Calculated properties

We ran HSE06 on LaYCu2Si2(11-20) (space group P-3m1, no. 164) (d_slab = 4.1 Å) (remark: doubtful: it includes the strain energy of another functional's geometry) and found that its surface energy per unit area is 1.39 J/m2.
We ran LDA on Ag3Al5(010) (space group Cm, no. 8) (d_slab = 7.3 Å) (remark: doubtful: it includes the strain energy of another functional's geometry) and found that its surface energy per unit area is 1.18 J/m2.
We ran PET-OMat-S (machine-learned potential) on Hf3Pd2NiGaAl2(010) (space group Amm2, no. 38) (d_slab = 12.2 Å) and found that its surface energy per unit area is 1.80 J/m2.
When the (010) surface of Fe2Zr3Si4 (space group C2/m) (5.8 Å film) is calculated with SevenNet-0 (machine-learned potential), the surface energy per unit area is 2.01 J/m2.
When Nb3Se4(0001) (space group P63/m, no. 176) (d_slab = 8.6 Å) is calculated with PET-OMat-S (machine-learned potential), the surface energy per unit area is 0.88 J/m2.
We ran PBEsol on Sr2CuOsO6(100) (space group I4/m, no. 87) (d_slab = 5.3 Å) and found that its surface energy per unit area is 0.62 J/m2.
When RuCoCu2Al6(11-20) (space group P3m1, no. 156) (d_slab = 6.1 Å) is calculated with PBEsol, the surface energy per unit area is 1.73 J/m2.
When TiW2NbO8(100) (space group Cmm2, no. 35) (d_slab = 10.1 Å) is calculated with r2SCAN, the surface energy per unit area is 1.25 J/m2.
We ran BEEF-vdW on SrMnTeO6(11-20) (space group P312, no. 149) (d_slab = 7.6 Å) (remark: doubtful: it includes the strain energy of another functional's geometry) and found that its surface energy per unit area is 1.16 J/m2.
When Pd2Ag5(001) (space group C2/c, no. 15) (d_slab = 11.0 Å) is calculated with PBEsol, the surface energy per unit area is 1.46 J/m2.
We ran vdW-DF-cx on YMoN3(110) (space group P21/m, no. 11) (d_slab = 11.9 Å) (remark: doubtful: it includes the strain energy of another functional's geometry) and found that its surface energy per unit area is 1.07 J/m2.
We ran HSE06 on MgZr2Pt(110) (space group P4mm, no. 99) (d_slab = 9.4 Å) (remark: doubtful: it includes the strain energy of another functional's geometry) and found that its surface energy per unit area is 1.58 J/m2.
When the (010) surface of NbWMo4 (space group Cmm2) (4.5 Å film) is calculated with HSE12s+SOC (remark: doubtful: it includes the strain energy of another functional's geometry), the surface energy per unit area is 3.14 J/m2.
We ran HSE06 on the (010) surface of NaBi2NbO6 (space group P21/c) (9.1 Å film) and found that its surface energy per unit area is 0.46 J/m2.
When InTeS(110) (space group P21/c, no. 14) (d_slab = 8.4 Å) is calculated with MS-B86bl (remark: doubtful: it includes the strain energy of another functional's geometry), the surface energy per unit area is 0.17 J/m2.
We ran HSE12s on Ba2Y2Bi2S(100) (space group I4/mmm, no. 139) (d_slab = 10.3 Å) (remark: doubtful: it includes the strain energy of another functional's geometry) and found that its surface energy per unit area is 0.55 J/m2.